Simulation summary

| Compound | Space group | Case | Theory | Remark | Result |
|---|---|---|---|---|---|
| Cu | Fm-3m | Hf on Cu's site at the 1/2⟨110⟩ edge dislocation, Burgers vector 1/2⟨110⟩, line along ⟨112⟩, glide plane (111), one defect per 8.7 Å of line | RPBE on PBEsol geometries | the same calculation in r2SCAN missed its lab check | defect–dislocation interaction energy, with attraction counted as positive 0.42 eV |
| Si | #227 | substitutional Al on the Si site at the interstitial-type Frank partial dislocation, Burgers vector 1/3⟨111⟩, line along ⟨110⟩, fault plane (111), core structure: 5/7 ring, with every atom fourfold, one defect per 15.4 Å of line | r²SCAN | this method missed its lab check | binding energy to the dislocation in charge state -1 (positive = attractive) 0.68 eV |
| GaAs | #216 | S substituting for As at the Ga core of the full 60° dislocation, Burgers vector 1/2⟨110⟩, line along ⟨110⟩, glide plane (111), core structure: glide set, with a 5/7 ring and a single period, one defect per 16.0 Å of line | HSE06 on r²SCAN geometries | the same calculation in r2SCAN missed its lab check in Si; includes the potential of a charged line, which depends on the cell | binding energy to the dislocation in charge state +1 (positive = attractive) 0.38 eV |
| Mo | Im-3m | interstitial C at the 1/2⟨111⟩ screw dislocation, Burgers vector 1/2⟨111⟩, line along ⟨111⟩, one defect per 8.1 Å of line | r²SCAN on PBEsol geometries | this method missed its lab check in other metals | defect–dislocation interaction energy, with attraction counted as positive 1.34 eV |
| SiC | #186 | carbon interstitial at the 30-degree C-core basal-plane Shockley partial, 4H polytype, Burgers vector 1/3⟨1-100⟩, line along ⟨11-20⟩, glide plane (0001), core structure: glide set, with its core atoms paired along the line, one defect per 12.3 Å of line | dielectric-dependent r²SCAN hybrid on r²SCAN geometries | the same calculation in r2SCAN missed its lab check in Si; the core shifts or is rebuilt, so it depends on the defects' spacing | binding energy to the dislocation in charge state 0 (positive = attractive) 4.80 eV |
| GaN | #186 | substitutional Ti on the Ga site at a pure-screw threading dislocation (b = c), [0001] Burgers vector, [0001] line, energetically preferred core among those found, defect–defect distance along the line 10.4 Å | HSE06 on r²SCAN geometries | the same calculation in r2SCAN missed its lab check in Si | defect–dislocation binding energy at EF = EV + 1.36 eV, positive for attraction 0.96 eV; defect–dislocation binding energy at EF = EV + 3.07 eV, positive for attraction 1.30 eV |
| W | #229 | In_W at the 1/2⟨111⟩ edge dislocation, Burgers vector b = 1/2⟨111⟩, ξ = ⟨112⟩, glide on (110), linear defect density of 1 per 7.7 Å | r²SCAN on PBEsol geometries | this method missed its lab check | defect–dislocation interaction energy, with attraction counted as positive 1.61 eV |
| Ge | #227 | Ge-site Sb impurity at the 90-degree Shockley partial dislocation, Burgers vector 1/6⟨112⟩, line along ⟨110⟩, glide plane (111), core structure: glide set, with the double-period reconstruction, one defect per 16.1 Å of line | r²SCAN | this method missed its lab check in Si | defect–dislocation binding energy at EF = EV + 0.02 eV, positive for attraction 0.23 eV; defect–dislocation binding energy at EF = EV + 0.24 eV, positive for attraction 0.23 eV |
| Ru | #194 | substitutional Ni on the Ru site at a prismatic ⟨a⟩ edge dislocation, b = 1/3⟨11-20⟩, ξ ∥ [0001], gliding on (1-100), periodic images of the defect 8.5 Å apart along the line | RPBE on PBEsol geometries | the same calculation in r2SCAN missed its lab check in other metals | defect–dislocation interaction energy, with attraction counted as positive 0.60 eV |